Simulation summary

## MnFeHfSi₂ [#119]
HLE17 results
net spin moment: 1.0 μB per atom

## SrVO₃ [#11]
HLE17 results
net spin moment: 0.2 μB per atom

## Pt₈Ni [#139], (001)-oriented surface, 7.7 Å thick
r2SCAN+rVV10 results
net spin moment: 0.3 μB per atom

## CrAlSe3 [Cmc21], sheet, 2 layers
MVS results
net spin moment: 0.6 μB per atom

## BaRhPdSb₂, (100)-cut slab, roughly 9 angstroms thick, using the ordered phase's crystallographic axes, outermost rhodium atoms replaced by cobalt
HSE06 results
net spin moment: 0.2 μB per atom

## Ti₂MnTe₆ [#12]
LDA results
net spin moment: 0.4 μB per atom

## CoPt₄Zn [#123], (110)-oriented surface, 3.9 Å thick
GGA-PBEsol results
net spin moment: 0.4 μB per atom

## Ca2Co3O8 [C2/m]
r²SCAN results
net spin moment: 0.2 μB per atom

## Fe [#225], (111)-oriented surface, 11.8 Å thick
GGA-PBEsol results
remark: doubtful
net spin moment: 0.3 μB per atom

## Fe₃Pt₂Ni [#123], (101)-oriented surface, 10.3 Å thick
GGA-PBEsol results
net spin moment: 1.7 μB per atom

## CrPt₅ [#65], (010)-oriented surface, 17.5 Å thick
r²SCAN results
net spin moment: 0.5 μB per atom

## Fe2Co3Ni2, (100) film, about 8 Å thick (on the ordered crystal's own axes)
GGA-PBEsol results
net spin moment: 1.7 μB per atom

## NbCo2Te3 [P21/m]
LDA results
net spin moment: 0.3 μB per atom

## Fe₅Al₆ [#71], (001)-oriented surface, 5.9 Å thick
r²SCAN results
net spin moment: 1.0 μB per atom

## FePbO₃ [#148], 2D form, 2 ML
TASK results
net spin moment: 0.8 μB per atom

## SrCuCrAs₂ [#119], (100)-oriented surface, 6.0 Å thick
GGA-PBEsol results
net spin moment: 0.5 μB per atom

## Cu2SnSiF12 [P-1]
HSE06 results
remark: doubtful: two programs disagree under PBEsol
net spin moment: 0.1 μB per atom

## LiNd₂O₃H [#71]
HSE06 results
net spin moment: 0.9 μB per atom

## Co₂Ni₃Cu [#164], (0001)-oriented surface, 6.1 Å thick
SOGGA results
net spin moment: 0.9 μB per atom

## LaU₃As₄ [#221]
HISS results
remark: doubtful: the cells may be in different spin or electronic states, so their differences needn't come from the stated change
net spin moment: 0.9 μB per atom

## Y2FeC2 [C2/m]
v2-sregTM results
net spin moment: 0.2 μB per atom

## BaIrPdO₆ [#149], (112̄0)-oriented surface, 7.8 Å thick
r²SCAN results
net spin moment: 0.0 μB per atom

## tetragonal MoO₂, (101)-oriented surface, 5.2 Å thick
r²SCAN results
net spin moment: 0.0 μB per atom

## Nb₂Mn₃Si [#194]
LDA results
net spin moment: 0.4 μB per atom

## Sr₄Mn₃ReSi₄ [#121]
r²SCAN results
net spin moment: 0.8 μB per atom

## CoNiCu₂ [#166], (112̄0)-oriented surface, 7.4 Å thick
r²SCAN results
net spin moment: 0.6 μB per atom

## TbRh2B2C [I4/mmm]
GGA-PBEsol results
net spin moment: 1.0 μB per atom

## FePtPdNi [#119], (100)-oriented surface, 3.8 Å thick
GGA-PBEsol results
net spin moment: 1.2 μB per atom

## MnAl3 [P42/mnm], (100) surface, 15.5 Å film
HSE06 results
net spin moment: 0.6 μB per atom

## FePtNi2 [I-4m2], (100) surface, 3.6 Å film
r2SCAN+rVV10 results
net spin moment: 1.3 μB per atom

## KCoCl₃ [#194], (101̄0)-oriented surface, 17.7 Å thick
r²SCAN results
net spin moment: 0.6 μB per atom

## SrLaCoH₆ [#216]
GGA-PBEsol results
net spin moment: 0.1 μB per atom